BaSrAl4O8 (No. 162) by HSE → lattice parameter a 5.266 Å, lattice parameter c 7.922 Å, calculated density 4.023 g/cm^3, nearest-neighbor distance averaged over all atoms 1.898 Å
Ba2SiS2Se2 (No. 11) by r²SCAN → lattice parameter a 6.928 Å, unit cell dimension b 6.849 Å, lattice parameter c 9.051 Å, calculated density 4.282 g/cm^3, nearest-neighbor distance averaged over all atoms 2.475 Å, lattice angle β of the conventional cell 108.6 °
KCu3S2 (No. 164) by r²SCAN → lattice parameter a 5.175 Å, lattice parameter c 5.996 Å, calculated density 3.509 g/cm^3, nearest-neighbor distance averaged over all atoms 2.357 Å [measured: KCu3S2 (CsAg3S2 type, C2/m): density 4.46 g/cm³ (X-ray density, X-ray diffraction)]
Fr2ZnF5 (No. 123), uniaxial strain ε = -1% along [110] by r²SCAN → lattice parameter a 6.567 Å, lattice parameter c 4.191 Å, calculated density 5.571 g/cm^3, nearest-neighbor distance averaged over all atoms 2.231 Å, minimum distance from Fr to its nearest neighbors 3.146 Å, longest Fr bond length in the first coordination shell 3.284 Å
LiRhF4 (No. 65) by HSE → lattice parameter a 6.456 Å, unit cell dimension b 7.044 Å, lattice parameter c 3.040 Å, calculated density 4.465 g/cm^3, nearest-neighbor distance averaged over all atoms 1.970 Å, minimum distance from F to its nearest neighbors 1.954 Å
RbBrF2 (No. 166) by r²SCAN → lattice parameter a 4.617 Å, lattice parameter c 17.56 Å, calculated density 3.124 g/cm^3, nearest-neighbor distance averaged over all atoms 2.190 Å, minimum distance from Rb to its nearest neighbors 2.830 Å, longest Rb bond length in the first coordination shell 2.830 Å
ScAgF4 (No. 123) by r²SCAN → lattice parameter a 3.584 Å, lattice parameter c 5.902 Å, calculated density 5.013 g/cm^3, nearest-neighbor distance averaged over all atoms 2.211 Å, average distance from Sc to its 8 nearest neighbors 2.151 Å
BaSrMgAs2 (No. 36), pressurized to 1 GPa by r²SCAN → lattice parameter a 4.519 Å, unit cell dimension b 17.46 Å, lattice parameter c 7.565 Å, calculated density 4.441 g/cm^3, nearest-neighbor distance averaged over all atoms 2.883 Å, minimum distance from Sr to its nearest neighbors 3.048 Å
CuNiO2 (No. 12), ε_biax = +1% in the (001) plane by r²SCAN (remark: doubtful) → lattice parameter a 5.477 Å, unit cell dimension b 2.848 Å, lattice parameter c 5.549 Å, calculated density 6.641 g/cm^3, nearest-neighbor distance averaged over all atoms 1.990 Å, minimum distance from Cu to its nearest neighbors 1.970 Å
Pd9InSb2 (No. 164) by r²SCAN → lattice parameter a 5.673 Å, lattice parameter c 6.933 Å, calculated density 11.31 g/cm^3, nearest-neighbor distance averaged over all atoms 2.826 Å, minimum distance from Sb to its nearest neighbors 2.817 Å, longest Sb bond length in the first coordination shell 2.848 Å
NbW4 (No. 139) by r²SCAN → lattice parameter a 3.187 Å, lattice parameter c 16.01 Å, calculated density 16.91 g/cm^3, nearest-neighbor distance averaged over all atoms 2.747 Å
TiAuIn (F-43m) by r²SCAN → lattice parameter a 6.294 Å, calculated density 9.579 g/cm^3, nearest-neighbor distance averaged over all atoms 2.726 Å, minimum distance from Ti to its nearest neighbors 2.726 Å, longest Ti bond length in the first coordination shell 2.726 Å